Simulation summary

alpha-cristobalite SiO2 (101) surface carrying 4.9 × 10¹⁴ single silanols/cm², band of the Zr-N stretch of N bonded to two C and Zr (mixed with the skeletal bend at N bonded to two C and Zr; the lower in wavenumber of 2 such; one mode per cell) at the reacting site after the step O-SiMe3* + ZrCp(NMe2)3 → O-Zr(C5H5)(NMe2)2* + SiMe3(NMe2) (earlier: SiMe3(NMe2) binds at O-H and loses NMe2 as HNMe2), cell covering 1.6 square nanometres by rev-vdW-DF2 (remark: not checked against measurements; the product may have lower forms) → infrared band strength per cell for out-of-plane polarisation 0.0 km/mol
Me-amd(ads) → CH3NC(CH3)NCH2(ads) + H(ads) on RuAl(110) with Al/Ru termination, Me-amd: N,N'-dimethylacetamidinate by harmonic transition-state theory on optB88-vdW//rev-vdW-DF2 (remark: the same calculation in rev-vdW-DF2 missed its lab check on barriers) → log10 of the forward rate coefficient in s⁻¹ at 200 °C 7.6, log10 of the forward rate coefficient in s⁻¹ at 300 °C 8.4, log10 of the forward rate coefficient in s⁻¹ at 400 °C 9.0, log10 kb (s⁻¹ per site, unit coverages) at 300 °C 4.5
MoO2I2 adsorbed on the Mo(321) surface precovered with 7.2 × 10^14 CO/cm², 1.11 nm² of surface per periodic cell by rev-vdW-DF2 (remark: the layer rearranges into a higher form than its reference, and a lower one may exist; it may split as it lands) → total net Bader charge summed over the adsorbate atoms -1.79 e, change in surface work function after adsorption -0.11 eV, highest-frequency harmonic mode of the adsorbate 539 cm-1
RP-phase Sr4Ti3O10 with 1 Pb_Sr per 2 f.u., relaxed to zero stress, space group P1, axes of the undistorted Ruddlesden-Popper cell, a ≤ b by PBEsol on r2SCAN+rVV10 geometries (remark: this method missed its lab check) → optical relative permittivity parallel to a 6.11, ε∞ (E ∥ b) 6.04, c-axis electronic dielectric constant 5.86
surface reaction Ru(dmpd)2* -> Ru(CH3C(CH)CHC(CH2)CH3)(dmpd)* + H* over the (10-15) facet of Ru precovered with 5.9 CO per nm², 1.69 nm² cell, dmpd: 2,4-dimethylpentadienyl by harmonic transition-state theory on optB88-vdW//rev-vdW-DF2 (remark: the same calculation in rev-vdW-DF2 missed its lab check on clean surfaces' barriers; may be too fast, as any rise to the separated fragments isn't counted) → log10 of the forward rate coefficient in s⁻¹ at 200 °C 12.7, log10 of the forward rate coefficient in s⁻¹ at 300 °C 12.7, log10 of the forward rate coefficient in s⁻¹ at 400 °C 12.7
hydroxylated hexagonal La2O3(0001), with 10.0 OH per nm², surface O atom (bonded to 3 La, and to W of the adsorbate; 0.7 Å below the adsorbate-free surface's top heavy atom) beside the adsorbed product of the step O-H* + WF6 → O-WF5* + HF, coverage 0.83 per nm² by PBEsol ΔSCF on r2SCAN+rVV10 geometries (remark: its lab check passed, but had no case like this; one of several forms of this termination; the surface is metastable, as it has a lower form; the product may have lower forms; a little less sure, as it converged slowly) → O 1s core-level binding energy (CLBE, from the surface's pre-adsorption vacuum level, aligned to one measured peak) 534.06 eV
bixbyite yttrium oxide, germanium substituting for yttrium, charge 0, spin 1/2, on the Y site with 6 O at a mean 2.28 Å, about C3 symmetry, nucleus: Y with 6 O at 2.18 to 2.36 Å, 4.22 Å from the atom with the most spin, mean of 3 alike by hybrid DFT (HSE06) (remark: this charge is never the stable one) → net unpaired spin inside the atomic Voronoi polyhedron 0.000 electrons
excess nitrogen atom in a-Ti35Al15N50, in one cell, at the most stable site, with nearby atoms Al 1.98, Al 2.01, Ti 2.13, Ti 2.38, Ti 2.46, Ti 2.69, Ti 2.70 Å away, without zero-point energy by RPBE on rescaled r2SCAN geometries (remark: not checked against measurements; a learned potential made the glass) → energy of solution per solute atom at the most favorable site with respect to gas-phase N2 -1.40 eV
Hf-O bond breaking by F⁻(aq) in HfO2 modeled as a Hf(OH)F2-OHf(OH)3 cluster, 1 M etchant, 3 more waters treated explicitly, bond from the metal to the incoming group forms first by LC-ωPBE-D3(BJ)/SMD//B3LYP-D4 (remark: this method missed its lab check; includes the metal's uptake of water; the metal may hold too few waters; forms with a further bridge, which can be much lower, were left out) → ΔG(separated reactants → reactant complex) at 25 °C -82.0 kJ mol⁻¹, first transition-state free energy referenced to the reactants at infinite separation (hafnium–fluorine bond formation, 25 °C) -70.8 kJ mol⁻¹, intermediate free energy referenced to the free reactants (bond not yet broken, entering group other than water bonded to the metal, 25 °C) -156.0 kJ mol⁻¹, ΔG_TS2 relative to the free reactants (Hf-O breaking, T = 25 °C) -81.0 kJ mol⁻¹, relative Gibbs energy of the post-reaction complex (25 °C, separated reactants as zero) -104.8 kJ mol⁻¹
orthorhombic Pmc2₁ MgZnO2 with F at 2.6×10²¹ cm⁻³ on 6.25% of O sites, ordered alloy, periodic array of neutral dopants, site beside 2 Mg and 2 Zn, at the undoped r2SCAN lattice, site symmetry m, no spin-orbit coupling by TASK on r2SCAN geometries (remark: the same calculation in HSE06 missed its lab check; another form is close in energy, and other methods may prefer it) → calculated band-gap change ΔEg for jellium electron doping of the pure host to the same carrier concentration -0.184 eV, optical gap widening in a charged cell of the undoped host with as many extra electrons and a uniform positive background 1.350 eV, electron optical mass in the jellium-doped pure host at equal carrier density 0.593 m0, bare free-carrier plasmon energy of the impurity-free host with the same number of added electrons in jellium 2.48 eV
elementary step *SiH2Br2 → *SiH2Br + *Br over Sc/Si-terminated ScSi(010) (lattice parameters ordered c < a < b) by harmonic transition-state theory on optB88-vdW//rev-vdW-DF2 (remark: the same calculation in rev-vdW-DF2 missed its lab check on barriers; it probably has a faster way to split; no saddle was found on the path) → log10 of the reactive sticking coefficient at 300 °C 0.0
reaction 22/5 Ti5Si3(s) + Si2H6(g) → 19/5 Ti5Si4(s) + 3 TiH2(s) by optB88-vdW//rev-vdW-DF2 (remark: not checked against measurements) → ZPE-uncorrected reaction energy (electronic energies only) -5.20 eV, reaction free energy ΔG(T = 200 °C, pi = 1 bar for each gas) -3.79 eV, reaction free energy ΔG(T = 300 °C, pi = 1 bar for each gas) -3.52 eV, reaction free energy ΔG(T = 400 °C, pi = 1 bar for each gas) -3.24 eV
reaction SiCl3OC(CH3)(CHC(CH3)(O))* ⟶ acac* + SiCl3* on a NiSi(010) slab terminated by Ni and Si (cell axes ordered b < a < c), acac: acetylacetonate by RPBE//rev-vdW-DF2 (remark: the path may rise further; may include a sideways shift of the top layer, which this method favours; only an estimate, as no saddle converged) → transition-state energy relative to the gas-phase reactant 0.18 eV
zinc blende gallium arsenide in F-43m, complex formed by a gallium vacancy and tin substituting for gallium, net spin moment: 2 μB for charge 0, 1 μB for charge -1 by HISS (remark: such values missed their lab check) → free-to-bound emission linewidth at 0 K (hole capture in charge state -1) 0.09 eV
PtF6* scission to PtF5* + F* on Si-terminated PtSi (011) (axis convention b < a < c) precovered by 2.5 H nm⁻², 1.58 nm² of surface per periodic cell by optB88-vdW//rev-vdW-DF2 (remark: the same calculation in rev-vdW-DF2 missed its lab check on clean surfaces' barriers; the clean surface's value is doubtful; further bonds break past the saddle) → transition-state destabilization relative to the clean surface, both energies referenced to the gas (positive = less stable) -0.04 eV
wurtzite AlN in P63mc, B on Al's site next to Zr on Al's site, charge -1, spin 1, about Cs symmetry, nucleus: Al with 4 N at 1.90 to 1.91 Å, 2.97 Å from the atom with the most spin, mean of 2 alike by DD-PBE0 on HSE06 geometries (remark: sensitive to the k-mesh; the isotropic part lacks core polarization) → isotropic hyperfine parameter a for ²⁷Al 10.1 MHz, axial part b of the aluminum-27 hyperfine interaction (A∥ = A_iso + 2b) 3.68 MHz
first transition state for hydrolysis of the Si-Ge bond of the SiGe cluster model Si(OH)F2-GeH3 in aqueous solution, 3 further explicit waters, in pure water, associative path; at this point: Si-O forms and 2 H transfers by ωB97M-V/SMD//B3LYP-D4 → Si-Ge Wiberg bond order (bond to the leaving group) 0.85, IAO atomic charge at the Si centre 1.65 e, IAO charge q(Ge) of the leaving atom 0.09 e, WBI(Si–O, forming) 0.51
excess boron atom in a-TaN, single configuration, highest saddle point along the easiest infinite (percolating) pathway, N/Ta/Ta/Ta neighbours at 1.39/2.13/2.33/2.36 Å, no zero-point correction by PBEsol on rescaled r2SCAN geometries (remark: not checked against measurements; for H in metallic glasses such barriers are mostly above the measured ones; a learned potential made the glass) → permeation activation energy per atom, from α-rhombohedral B 2.20 eV
clean Si(001)-2×1, strained by +1.5% in its plane, neutral In atom on Si's site, 2.44 nm² cell by rev-vdW-DF2//r2SCAN+rVV10 (remark: r2SCAN+rVV10 missed its lab check; a bare dimer is flat rather than buckled in some state; may include the trapping of the dopant's carrier; on this stretched face a flat dimer may be lower) → segregation energy from layer 9 to the surface layer, negative if favorable -1.54 eV, segregation energy to the 3rd atomic layer from the 9th, between the dimer rows (negative = energetically favored) -0.57 eV, segregation energy to the 4th atomic layer from the 9th, between the dimer rows (negative = energetically favored) -0.38 eV, E_seg, 9th → 6th layer (negative if favorable) 0.01 eV
intermediate of the gas-phase oxygen transfer Ru(CO)3 + N2O → RuO(CO)3 + N2, singlet, in which the incoming O or N is bound to a CO's carbon, off the path by ωB97X-D3(BJ) → d(N–O) for the bond broken by the reaction 3.75 Å, bond order (Mayer) of the N–O bond broken on going from reactants to products 0.00, Ru-O bond distance (bond that forms during the reaction) 3.04 Å, bond order (Mayer) of the Ru–O bond formed on going from reactants to products 0.10
niobium nitride in P-6m2, palladium interstitial migration by RPBE on r2SCAN geometries (remark: not checked against measurements) → activation energy for migration within the (001) plane 1.72 eV, upper bound on the migration barrier for three-dimensional diffusion 2.38 eV, formation energy of the highest transition state for Pd migration, referenced to bulk Pd 12.41 eV
Ti30Si45C25 (amorphous), liquid-quenched, without atomic vibrations by r2SCAN + Kubo-Greenwood on PBEsol geometries (remark: this method missed its lab check on glasses; glasses richer in Si come out far too low; some light atoms bonded to each other; not fully relaxed; a learned potential made the glass) → electrical resistivity in the T → 0 limit 195 μΩ cm
HCl adsorbed on Ni-terminated δ-Ni2Si(100) (axes b < a < c) precovered with 2.9 PF3 per nm², 1.05 nm² cell by rev-vdW-DF2 → total net Bader charge summed over the adsorbate atoms 0.07 e, change in surface work function after adsorption -0.36 eV, highest-frequency harmonic mode of the adsorbate 2729 cm-1
Σ59 (553)[1-10] symmetric tilt grain boundary in fcc Cu, uniaxial tension normal to the boundary at 0 K, in-plane lattice fixed, 50-site bicrystal, narrowest width 2.5 Å, boundary spacing 12 Å, 450 eV plane-wave cutoff, strain relative to the clean bicrystal's length by DFT (r2SCAN) (remark: a rearranged structure's, as it gave way in part first, so it may depend much on the loading steps) → d_Cu–Cu, most-stretched bond, at σ_max 3.74 Å, largest empty-sphere radius at the maximum stress, measured to nuclear centers 2.1 Å, largest lateral slip between neighbouring atoms at the highest stress 0.5 Å